DFT results

| formula | symmetry | system | theory | result |
|---|---|---|---|---|
| MnFePtNi | Pmmm | +1.5% biaxial strain in the (001) plane, other dimensions held | DFT (PBEsol) | DOS within ~0.4 eV of E_F 0.916 states/eV per atom; largest on-site spin moment 3.197 μ_B; energy relative to the unstrained structure 6.952 meV per atom; mean in-plane stress σ_∥ (positive = tensile) 5.889 GPa |
| ZnIrF6 | R-3, #148 | - | DFT (PBEsol) | bulk elastic modulus 34 GPa |